DFT results

compound; case; theory; remark; work function change upon coating (vacuum level shift, no band bending) [eV]
hydroxylated rutile SnO2(110), with 4.7 terminal OH and 4.7 bridging OH per nm²; ordered monolayer of the silanetriol C8H20O3Si (O-H* + R-Si(OH)3 → O-Si(OH)2R* + H2O, R = octyl), surface density 3.11 molecules per nm², 2 in each cell; r²SCAN+rVV10 on rev-vdW-DF2 geometries; "this kind of calculation missed its lab check; sensitive to the slab's thickness; such changes were mostly too negative; the silanes aren't cross-linked"; 0.26